formula	space group	functional	result
SrIrIn3	P21/m	r2SCAN	average Sr Bader charge 1.34 e; average Ir Bader charge -1.48 e; average In Bader charge 0.05 e
Cu(C2SO4F3)2·4H2O	P-1	r2SCAN+rVV10	me* at 11° from the (010) plane normal 8.7 mₑ
AuIr2Ti2	P4/mbm	r2SCAN	absorptive part of the interband relative permittivity at 3 eV 20; absorptive part of the interband relative permittivity at 5 eV 13
AgSO3	P2_1/c	r2SCAN	calculated band gap 3.47 eV
V5WAl2	P-4m2	r2SCAN	V/N 14.0 A^3/atom
YNi3As2	P-3m1	r2SCAN	real dielectric function ε1(633 nm) 1.5; imaginary part of the dielectric function at 633 nm 13
Mg5CaSb4	P-3m1	r2SCAN+rVV10	energy separation ΔE to the next valence band 0.20 eV
Zn3PdY4	P4/mmm	r2SCAN	absorptive part of the interband relative permittivity at 0.5 eV 38; absorptive part of the interband relative permittivity at 0.75 eV 40; absorptive part of the interband relative permittivity at 1 eV 29; absorptive part of the interband relative permittivity at 1.25 eV 19; absorptive part of the interband relative permittivity at 1.5 eV 15; absorptive part of the interband relative permittivity at 2 eV 13
Sn2V3Ti3	Pmm2	r2SCAN	density of states at the Fermi level 0.84 per eV per atom
Rh4Zn2SnGe	P4/mmm	r2SCAN	density of states at the Fermi level 0.30 per eV per atom
ZrNiPr2O6	P2_1/c	r2SCAN+U	average Pr Bader charge 2.21 e; average Ni Bader charge 1.33 e; average Zr Bader charge 2.58 e; average O Bader charge -1.39 e
Sr3GeSe4	Pmm2	r2SCAN+rVV10	V/N 29.0 A^3/atom